Simulation summary

compound  symmetry  case  method  remark  result
HgZn$_5$S$_4$Se$_2$  Cm  (001) biaxial strain, ε = +0.5%  SevenNet-0+D3(BJ) (machine-learned potential)  -  strain energy E$_s$ 0.395 meV/atom; mean in-plane stress σ$_∥$ (positive = tensile) 0.584 GPa
ordered InSe$_{0.75}$S$_{0.25}$  R3m  (0001) biaxial strain, ε = -2.4%  r2SCAN+D3(BJ)  doubtful: it includes the strain energy of another functional's geometry  strain energy E$_s$ 5.697 meV/atom
anti-CdI2-type Ta$_2$C  -  (0001) biaxial strain, ε = +1.2%  r²SCAN  doubtful: it includes the strain energy of another functional's geometry  strain energy E$_s$ 1.092 meV/atom
hcp Pt  -  (0001) biaxial strain, ε = +3%  EAM (force field)  -  strain energy E$_s$ 20.39 meV/atom; mean in-plane stress σ$_∥$ (positive = tensile) 7.147 GPa
ordered Si$_{0.5}$Ge$_{0.5}$  Pmma  (100) biaxial strain, ε = -3%  DFT-LDA  -  strain energy E$_s$ 23.47 meV/atom; mean in-plane stress σ$_∥$ (positive = tensile) -6.066 GPa
Ba$_3$TaTi$_2$O$_9$ (barium tantalum titanium oxide)  P4/mmm  ε_[110] = -1%, uniaxial  MACE-MPA-0 (machine-learned potential)  -  strain energy E$_s$ 1.037 meV/atom; uniaxial stress (tension positive) -2.442 GPa
ordered Ta$_{0.5}$Nb$_{1.5}$Se$_3$  Pm  (001) biaxial strain, ε = +2%  PET-OMat-S (machine-learned potential)  -  strain energy E$_s$ 4.655 meV/atom; mean in-plane stress σ$_∥$ (positive = tensile) 1.683 GPa
hcp Mg  P6$_3$/mmc  +2.25% strain along the [11$\bar{2}$0] axis, no transverse cell relaxation  DFT-LDA  doubtful  strain energy E$_s$ 1.357 meV/atom
intermetallic LaNdBi$_2$  R$\bar{3}$m  (0001) biaxial strain, ε = -3%  PET-OMat-S (machine-learned potential)  -  strain energy E$_s$ 12.19 meV/atom; mean in-plane stress σ$_∥$ (positive = tensile) -1.854 GPa
SnCd$_2$Se$_3$ (tin cadmium selenide)  I4/mmm  (100) biaxial strain, ε = -1.2%  PET-OMAD-S (machine-learned potential)  -  strain energy E$_s$ 2.168 meV/atom; mean in-plane stress σ$_∥$ (positive = tensile) -1.228 GPa
Ta$_3$VO$_{10}$ (tantalum vanadium oxide)  Amm2  (100) biaxial strain, ε = +0.75%  GGA-PBE  -  strain energy E$_s$ 0.997 meV/atom; mean in-plane stress σ$_∥$ (positive = tensile) 1.575 GPa
Li2GeTeO6  R3  -0.5% biaxial strain in the (11-20) plane  PET-OMat-S (machine-learned potential)  -  strain energy E$_s$ 0.455 meV/atom; mean in-plane stress σ$_∥$ (positive = tensile) -1.573 GPa
Zn$_2$SnGeO$_6$  R3  ε_[0001] = +1.5%, uniaxial  MACE-MPA-0+D3(BJ) (machine-learned potential)  -  strain energy E$_s$ 1.576 meV/atom; uniaxial stress (tension positive) 3.197 GPa
Tl$_6$SiGeF$_{14}$  Cmmm  (100) biaxial strain, ε = +2.4%  GGA-PBEsol  -  strain energy E$_s$ 2.716 meV/atom; mean in-plane stress σ$_∥$ (positive = tensile) 1.294 GPa
cubic ScN  -  ε_[110] = -2.4%, uniaxial  PET-OMat-S (machine-learned potential)  -  strain energy E$_s$ 8.085 meV/atom; uniaxial stress (tension positive) -9.490 GPa
Li$_2$ZrF$_6$ (lithium zirconium fluoride)  P$\bar{3}$1m  (0001) biaxial strain, ε = -1%  GGA-PBEsol  -  strain energy E$_s$ 0.715 meV/atom; mean in-plane stress σ$_∥$ (positive = tensile) -1.036 GPa
CuCl$_2$ (copper chloride)  -  atomically thin sheet, in-plane ε$_{xx}$ = ε$_{yy}$ = +0.5%  GGA-PBEsol  doubtful  strain energy E$_s$ 0.215 meV/atom; mean in-plane 2D stress (positive = tensile) 0.188 N/m
PtPd  I41/amd  +2.4% shear strain between [001] and [110]  PET-OMAD-S (machine-learned potential)  -  strain energy E$_s$ 1.962 meV/atom; tangential stress 1.786 GPa
TiSi$_2$O$_6$  C222  (100) biaxial strain, ε = -0.75%  rigid-ion Morse (force field)  -  strain energy E$_s$ 0.940 meV/atom; mean in-plane stress σ$_∥$ (positive = tensile) -1.296 GPa
Ag2HfMoF12  Cmmm  +2% uniaxial strain along [010]  rev-vdW-DF2  -  strain energy E$_s$ 0.178 meV/atom; uniaxial stress (tension positive) 0.287 GPa
GeSi2O6  C2  +1% uniaxial strain along [001]  PET-OMAD-S (machine-learned potential)  -  strain energy E$_s$ 0.380 meV/atom; uniaxial stress (tension positive) 0.899 GPa
Al$_2$NP  P3m1  (0001) biaxial strain, ε$_∥$ = +2%, ε$_⊥$ = 0  DFT-LDA  -  strain energy E$_s$ 9.652 meV/atom; mean in-plane stress σ$_∥$ (positive = tensile) 5.058 GPa
Zr$_3$NbC$_4$ (zirconium niobium carbide)  R$\bar{3}$m  +2.4% strain along the [1$\bar{1}$00] axis, no transverse cell relaxation  SevenNet-0 (machine-learned potential)  -  strain energy E$_s$ 9.236 meV/atom; uniaxial stress (tension positive) 9.583 GPa
Y2RhZn  P4/mmm  +1.5% biaxial strain in the (001) plane  MACE-MPA-0 (machine-learned potential)  -  strain energy E$_s$ 4.077 meV/atom; mean in-plane stress σ$_∥$ (positive = tensile) 2.047 GPa